DFT-r2SCAN gives intermetallic MnCo4Sn [F-43m] a volumetric mass density of 8.61 g cm⁻³, an E_coh per atom of 4.21 eV/atom and a DOS(EF) of 1.042 per eV per atom.
DFT-r2SCAN predicts that lead beryllium titanium oxide (PbBe4TiO7) [P63mc] has a volumetric mass density of 5.82 g cm⁻³, an energy above the convex hull of competing phases of 23 meV/atom and an E_coh per atom of 6.06 eV/atom.
r2SCAN+rVV10 predicts that barium gallium oxide (Ba12Ga3O4) [Im-3] has a volumetric mass density of 5.03 g cm⁻³, an energy above the convex hull of competing phases of 23 meV/atom, an E_coh per atom of 3.83 eV/atom and a DOS(EF) of 0.44 per eV per atom.
DFT-r2SCAN predicts that CoScO3 [Pnma] has a volumetric mass density of 5.47 g cm⁻³, an energy above the convex hull of competing phases of 31 meV/atom and an E_coh per atom of 6.02 eV/atom.
r2SCAN+U+rVV10 gives cesium lanthanum titanium oxide (Cs2La2Ti3O10) [C2/c] a volumetric mass density of 5.77 g cm⁻³ and an energy above the convex hull of competing phases of -22 meV/atom.
DFT-r2SCAN predicts that bismuth ruthenium oxide (Bi12RuO20) [I23] has a volumetric mass density of 9.08 g cm⁻³, an energy above the convex hull of competing phases of 41 meV/atom and an E_coh per atom of 3.98 eV/atom.
r2SCAN+rVV10 gives W3TaCsTe2S6 [P63/mmc] a volumetric mass density of 6.53 g cm⁻³, an energy above the convex hull of competing phases of 10 meV/atom and an E_coh per atom of 5.34 eV/atom.
DFT-r2SCAN predicts that HfTiO4 [C2/c] has a volumetric mass density of 7.66 g cm⁻³ and an E_coh per atom of 7.29 eV/atom. In experiments on HfTiO4 (Pbcn), the density is 7.21 g/cm³.
DFT-r2SCAN predicts that Zn5I2O12 [P312] has a volumetric mass density of 6.31 g cm⁻³ and an E_coh per atom of 3.24 eV/atom.
r2SCAN+rVV10 gives Zn2P2S6 [C2/m] a volumetric mass density of 3.23 g cm⁻³, an energy above the convex hull of competing phases of -3 meV/atom and an E_coh per atom of 3.42 eV/atom. In the lab, it shows a density of 3.18 g/cm³ (monoclinic).
DFT-r2SCAN gives rubidium vanadium oxide (Rb4V2O7) [P-3m1] a volumetric mass density of 3.63 g cm⁻³, an energy above the convex hull of competing phases of 72 meV/atom and an E_coh per atom of 4.87 eV/atom.
DFT-r2SCAN predicts that TiB3O6 [P63/m] has a volumetric mass density of 2.43 g cm⁻³, an energy above the convex hull of competing phases of 45 meV/atom and an E_coh per atom of 6.71 eV/atom.